DFT results

formula; symmetry; method; bulk modulus [GPa]
digold trioxide; Fdd2; PET-OMAD-S (machine-learned potential); 95